DFT results

According to ωB97M-V//ωB97X-D3(BJ), the gas-phase dissociation HfCp(NH2)⁻ → Hf(NH2) + Cp⁻ (remark: not checked against measurements) has a 0 K dissociation energy of 2.75 eV. According to ωB97M-V//ωB97X-D3(BJ), the gas-phase dissociation Ru(EtCp)Et(CO)2⁺ → Ru(EtCp)(CO)2 + C2H5⁺ (remark: not checked against measurements) has a 0 K dissociation energy of 2.75 eV. At the ωB97M-V//ωB97X-D3(BJ) level, the gas-phase dissociation GeClI⁺ → GeI⁺ + Cl (remark: not checked against measurements) shows a 0 K dissociation energy of 1.71 eV. At the ωB97M-V//ωB97X-D3(BJ) level, the gas-phase dissociation GaMe2(SiCl3)⁻ → GaMe2 + SiCl3⁻ (remark: not checked against measurements) shows a 0 K dissociation energy of 1.17 eV. At the ωB97M-V//ωB97X-D3(BJ) level, the gas-phase dissociation ZrEtCl2⁻ (rearranged) → ZrCl2⁻ + C2H5 (remark: not checked against measurements; a ground state's spin is unsure) shows a 0 K dissociation energy of 2.45 eV. At the ωB97M-V//ωB97X-D3(BJ) level, the gas-phase dissociation InMe2(NH2)⁺ → InMe2⁺ + NH2 (remark: not checked against measurements) shows a 0 K dissociation energy of 1.06 eV. At the ωB97M-V//ωB97X-D3(BJ) level, the gas-phase reaction SnH$_3$Cl⁻ → SnH$_2$Cl⁻ + H (remark: not checked against measurements) shows a 0 K dissociation energy of 1.15 eV. According to ωB97M-V//ωB97X-D3(BJ), the gas-phase dissociation GeH3Et⁺ → GeH2Et⁺ + H (remark: not checked against measurements) has a 0 K dissociation energy of 1.31 eV. According to ωB97M-V//ωB97X-D3(BJ), anion fragmentation (SnF(OH)⁻ → SnF + OH⁻, gas phase) (remark: not checked against measurements) has a 0 K dissociation energy of 3.15 eV. According to ωB97M-V//ωB97X-D3(BJ), the dissociation of gaseous SiHBr$_2$I⁺ into SiHBrI and Br⁺ (remark: not checked against measurements) has a 0 K dissociation energy of 5.84 eV. At the ωB97M-V//ωB97X-D3(BJ) level, the gas-phase dissociation SiCpCl3⁻ → SiCl3 + Cp⁻ (remark: not checked against measurements) shows a 0 K dissociation energy of 1.84 eV. At the ωB97M-V//ωB97X-D3(BJ) level, the gas-phase dissociation SnCl(NMe2)⁻ → SnCl + NMe2⁻ (remark: not checked against measurements) shows a 0 K dissociation energy of 3.13 eV. At the ωB97M-V//ωB97X-D3(BJ) level, HfI$_2$⁻(g) → HfI(g) + I⁻(g) (remark: not checked against measurements) shows a 0 K dissociation energy of 2.27 eV. According to ωB97M-V//ωB97X-D3(BJ), Cl⁺ formation from SCl⁺ by S loss in the gas phase (remark: not checked against measurements) has a 0 K dissociation energy of 6.41 eV. According to ωB97M-V//ωB97X-D3(BJ), the gas-phase dissociation ZrCpH2⁺ → ZrH2 + Cp⁺ (remark: not checked against measurements) has a 0 K dissociation energy of 6.73 eV. According to ωB97M-V//ωB97X-D3(BJ), the gas-phase dissociation SnCl2(OtBu)⁺ → SnCl(OtBu) + Cl⁺ (remark: not checked against measurements; the ion is at best metastable) has a 0 K dissociation energy of 6.84 eV. At the ωB97M-V//ωB97X-D3(BJ) level, the gas-phase reaction MoO$_2$S⁻ → MoO$_2$⁻ + S (remark: not checked against measurements) shows a 0 K dissociation energy of 5.46 eV. According to ωB97M-V//ωB97X-D3(BJ), the gas-phase dissociation SiMeI⁻ → SiI⁻ + CH3 (remark: not checked against measurements) has a 0 K dissociation energy of 2.79 eV. At the ωB97M-V//ωB97X-D3(BJ) level, the gas-phase fragmentation [CuCl$_2$]⁺ (rearranged structure) → [CuCl]⁺ + Cl (remark: not checked against measurements; the double hybrid and the other functionals disagree) shows a 0 K dissociation energy of 2.13 eV. At the ωB97M-V//ωB97X-D3(BJ) level, the gas-phase dissociation Si(allyl)Cl3⁻ → SiCl3 + allyl⁻ (remark: not checked against measurements) shows a 0 K dissociation energy of 3.23 eV. According to ωB97M-V//ωB97X-D3(BJ), the gas-phase dissociation MoOClI⁻ → MoOCl⁻ + I (remark: not checked against measurements; a ground state's spin is unsure) has a 0 K dissociation energy of 3.81 eV. At the ωB97M-V//ωB97X-D3(BJ) level, the gas-phase dissociation IrMe(CO)⁻ → Ir(CO)⁻ + CH3 (remark: not checked against measurements; unsure, as CCSD(T) disagrees; includes a large, rough spin-orbit shift) shows a 0 K dissociation energy of 3.59 eV. According to ωB97M-V//ωB97X-D3(BJ), RhHF$_2$⁻(g) → RhHF(g) + F⁻(g) (remark: not checked against measurements) has a 0 K dissociation energy of 3.50 eV. At the ωB97M-V//ωB97X-D3(BJ) level, the gas-phase dissociation NI⁻ (in loosely held pieces) → N + I⁻ (remark: not checked against measurements) shows a 0 K dissociation energy of 0.12 eV. At the ωB97M-V//ωB97X-D3(BJ) level, the unimolecular decomposition of the free AlH(NiPr$_2$) cation to H + Al(NiPr$_2$)⁺ (remark: not checked against measurements) shows a 0 K dissociation energy of 3.39 eV. According to ωB97M-V//ωB97X-D3(BJ), the gas-phase dissociation YH(OEt)2⁻ → YH(OEt)⁻ + OEt (remark: not checked against measurements; a structure keeps a stray imaginary mode) has a 0 K dissociation energy of 4.57 eV. At the ωB97M-V//ωB97X-D3(BJ) level, the gas-phase dissociation BCl3(SMe2)⁺ (in loosely held pieces) → BCl3 + Me2S⁺ (remark: not checked against measurements) shows a 0 K dissociation energy of 0.31 eV. According to ωB97M-V//ωB97X-D3(BJ), the gas-phase dissociation InH2(OMe)⁺ → InH2 + OCH3⁺ (rearranged) (remark: not checked against measurements) has a 0 K dissociation energy of 1.73 eV. According to ωB97M-V//ωB97X-D3(BJ), SiBr$_2$I⁻(g) → SiBrI(g) + Br⁻(g) (remark: not checked against measurements) has a 0 K dissociation energy of 2.10 eV. At the ωB97M-V//ωB97X-D3(BJ) level, the gas-phase reaction PtOCl⁻ → PtCl⁻ + O (remark: not checked against measurements) shows a 0 K dissociation energy of 5.14 eV. At the ωB97M-V//ωB97X-D3(BJ) level, the gas-phase dissociation CoBr(CO)⁻ → Co(CO) + Br⁻ (remark: not checked against measurements; unsure, as CCSD(T) disagrees; spin-contaminated) shows a 0 K dissociation energy of 2.53 eV. At the ωB97M-V//ωB97X-D3(BJ) level, the gas-phase dissociation POF3⁺ → POF2 + F⁺ (remark: not checked against measurements) shows a 0 K dissociation energy of 11.09 eV.